Calculated properties

Within r²SCAN+rVV10//rev-vdW-DF2, the formation of Ta(NH2)I3* and HI* from Ta(NH2)I4* and H* on the nitrogen-terminated (10-11) facet of ε-TaN (remark: the same calculation in rev-vdW-DF2 missed its lab check; close to its periodic image, so may depend on the cell's size; the barrier may be far too high, as the path may not begin at the reactant's lowest pose; no saddle, and the path may rise further) is found to have an energy barrier of the proposed pathway from the isolated adsorbed reactants of 3.56 eV.
The substitutional-interstitial W-O pair (W on the Al site) in Al [Fm-3m] (108-site supercell, 2.18 Å apart, sharing no host neighbours, O beside 3 Al) was studied in r2SCAN, where its minimum O-Al distance equals 1.81 Å.
A Ga atom (bonded to 4 O at 1.81 to 1.86 Å) in amorphous InGaZnO4 of low density (5.53 g/cm³) (defect-free, quenched sample 6) was studied in r²SCAN with semicore states (remark: such values missed their lab check; a learned potential made the glass), where its ⁷¹Ga quadrupolar coupling constant C_Q equals 8.2 MHz.
The reaction SiH2Cl* → SiH2* + Cl* (decomposition of an adsorbed fragment; the group's Cl moves to a surface Si atom that is three or more bonds from its site, and its Si atom bonds to a surface Ge atom that is two bonds from its site) at the two atoms of one dimer (Si-SiH2Cl and Si-Cl) on otherwise clean Si0.5Ge0.5(001)-(2×1) strained to the Si lattice constant (−2.0%) (2.36 nm² cell) was studied in HSE06-D3(BJ)//r²SCAN+rVV10 (remark: not checked against measurements; a state with two lone dangling bonds may have a lower, spin-polarized form; one random arrangement of the alloy; the reference surface relaxed to a lower form), where its energy of the products relative to the reactants equals -0.09 eV.
gaseous S3 (name: trisulfur) was studied in ωB97M-V without VV10//ωB97X-D3(BJ), where its dipole moment μ equals 0.56 D.
Within a collision-limit estimate on r²SCAN-D4//PBE0-D3(BJ), the gas-phase reaction LaCl2(OtBu) → LaCl2 + OtBu (remark: not checked against measurements) is found to have a log₁₀ of the upper-bound high-pressure-limit rate coefficient in s⁻¹ at 200 °C of -34.1, a log₁₀ of the upper-bound high-pressure-limit rate coefficient in s⁻¹ at 300 °C of -24.8 and a log₁₀ of the upper-bound high-pressure-limit rate coefficient in s⁻¹ at 400 °C of -18.3.
Within transition-state theory on rev-vdW-DF2//r²SCAN+rVV10, (tert-butyl)(dimethylamino)dimethylsilane adsorbed on Ru(0001) (clean surface) (1.01 nm² cell) (remark: this method missed its lab check on desorption) is found to have an Arrhenius parameter E_a of molecular desorption at 250 °C of 0.95 eV, a log10 of the first-order rate constant for molecular desorption in s⁻¹ at 150 °C of 8.5, a log10 of the first-order rate constant for molecular desorption in s⁻¹ at 250 °C of 10.7 and a log10 of the first-order rate constant for molecular desorption in s⁻¹ at 350 °C of 12.2.
Within HSE06 on r²SCAN geometries, an O atom (bonded to 1 In, 2 Ga and 1 Zn; to 2 Ga and 1 Zn without the defect; 3.67 Å from the defect) at an O vacancy holding two H (charge 0; as two H on metals; the missing O was bonded to 2 In, 1 Ga and 1 Zn; nearest metals In at 1.6 Å, Ga at 1.8 Å, Zn at 2.7 Å, In at 3.3 Å and Ga at 3.8 Å) in amorphous mixed oxide of indium, gallium and zinc in the atomic proportions 1:3:2 (remark: such values missed their lab check; a learned potential made the glass; the structure isn't a minimum in HSE06; includes a lasting rearrangement of the glass) is found to have a ¹⁷O quadrupole coupling C_Q (eQV_zz/h) of 3.01 MHz.
Within rev-vdW-DF2, Nb(CH3)3 on Si-terminated NbSi2(10-12) (remark: the surface itself rearranges) is found to have a net adsorbate charge (Bader partitioning of the electron density) of -0.01 e, a ΔΦ_ads at an area of 1.53 nm² per adsorbate of -0.30 eV and a harmonic ν_max of the adsorbate of 3011 cm⁻¹.
Within PBE0-D3(BJ) on r²SCAN+rVV10 geometries, the reaction Si-O + CH3OH → Si-OCH3 + H-O of one molecule with one Si-O bond in glassy SiO2 (lowest found in a search over such bonds) (remark: the same calculation in r2SCAN+rVV10 missed its lab check on reaction energies; a learned potential made the glass) is found to have an E(product) − E(empty glass) − E(free molecule) of -1.00 eV.
an isolated pair of neutral Pd and Lu atoms (lowest electronic state found) was studied in scalar-relativistic r²SCAN, where its ε_HOMO(R = 1.4 Å) equals -3.27 eV, its ε_HOMO(R = 1.5 Å) equals -3.29 eV, its ε_HOMO(R = 1.6 Å) equals -3.30 eV, its ε_HOMO(R = 1.8 Å) equals -3.36 eV, its ε_HOMO(R = 2 Å) equals -3.44 eV and its ε_HOMO(R = 2.2 Å) equals -3.52 eV.
an isolated slab with 6 metal-atom layers built from bulk P21/c ZrO2 in the (001) orientation (with 2 × (O added as a peroxide) on each face per 27 Å² cell) was studied in r²SCAN on r²SCAN+rVV10 geometries (remark: not checked against measurements), where its surface energy per unit area (mean of both faces, relative to the crystal and free O2 at 0 K) equals 2.0 J m⁻², its E_rel w.r.t. monoclinic P21/c bulk and O2(g) at 0 K equals 550.6 meV per cation, its adsorption energy per O atom as peroxide, relative to the bare film and O2 (negative if favorable) equals 0.328 eV and its magnitude of the vacuum-level offset between the two faces equals 0.00 eV.
An O atom (bonded to C and Al, and to Rh of the surface) of intact adsorbed AlMe2(OiPr) on bare Rh(111) slab (coverage 1.01 per nm²) was studied in PBEsol ΔSCF on r²SCAN+rVV10 geometries (remark: its lab check passed, but had no case like this; partly dissociated, with a bond stretched by over 18%; at best metastable, as a reacted form is lower), where its O 1s XPS peak position on a Fermi-referenced binding-energy scale calibrated with one measured line equals 531.12 eV.
Within r²SCAN+rVV10//rev-vdW-DF2, an adsorbed oxygen atom on a molybdenum (110) surface already carrying 1.7 cyclopentadienyl ligands per square nanometer (1.75 nm² cell) (remark: the same calculation in rev-vdW-DF2 missed its lab check on clean surfaces; the clean surface's cell may differ in width) is found to have a coverage-induced change in adsorption energy from the clean surface (positive if weaker) of -0.03 eV.
Within rev-vdW-DF2//r²SCAN+rVV10, the etch step (*Ge)2SiF2 + F(g) → (*Ge)SiF3 + *Ge• (F• breaking the Si-Ge back bond, from the Si side; once the site has reacted with 1 F2; Ge in place of three of the site's Si neighbours) on Si(100)-(2×1), with one F on each dimer atom (1.18 nm² cell) (remark: r2SCAN+rVV10 missed its lab check on barriers; a barrierless path may exist; its electronic state is in doubt; semilocal DFT tends to lower or remove radicals' barriers; the path was followed in a higher electronic state; the saddle covers only a later part of the step) is found to have an activation barrier relative to the initial state of 0.03 eV and a transition state energy with respect to the separated reactants of -3.81 eV.
Within PBEsol ΔSCF on r²SCAN geometries, interstitial C (C_{i}) in beta-Ga2O3 (charge 0, on the O site with 3 Ga at 1.84 to 1.94 Å, atom: Ga with 1 C at 1.97 Å and 5 O at 1.97 to 2.23 Å, 2.0 Å from the defect) (remark: such values missed their lab check, which had only other elements) is found to have a Ga 2p binding energy shift with respect to the corresponding site in the pristine bulk of -0.46 eV and a Ga 2p XPS chemical shift vs. the mean of all gallium sites in the defect-free crystal of -0.53 eV.